cubic ruthenium monoaluminide (RuAl) in #221 (pure shear stress on the (123) plane in the [111̄] direction) was studied in r²SCAN (remark: run without spin, though a magnetic state lies lower at the highest stress; past the first instability in r2SCAN), where its d(Ru–Al) of the most stretched bond at shear strain γ = 21% equals 2.839 Å, its d(Ru–Al) of the most stretched bond at shear strain γ = 24.5% equals 2.907 Å, its d(Ru–Al) of the most stretched bond at shear strain γ = 26% equals 2.936 Å, its d(Ru–Al) of the most stretched bond at shear strain γ = 28% equals 2.978 Å and its d(Ru–Al) of the most stretched bond at shear strain γ = 31.5% equals 3.051 Å.